Within PBEsol on HSE06 geometries, a Mo-for-Ga substitution (MoGa) in beta-Ga2O3 (C2/m) (charge 0, spin 3/2, on the Ga site with 6 O at a mean 2.00 Å, about Cs symmetry) is found to have a net unpaired spin on all gallium atoms combined of 0.12 electrons, a net unpaired spin on all molybdenum atoms combined of 2.31 electrons and a net unpaired spin on all oxygen atoms combined of 0.58 electrons.